DFT results

crystal  symmetry  measured  method  result
Ge3Se4  P21/c, #14  -  HSE06 hybrid DFT  calculated smallest valence-to-conduction band separation at the same k-point 1.19 eV; calculated band gap with SOC 0.93 eV
stoiberite (Cu5V2O10)  -  density 5 g/cm³ (stoiberite)  r2SCAN+U+rVV10  mass per unit volume 5.02 g/cc; energy relative to the most stable decomposition products 12 meV atom⁻¹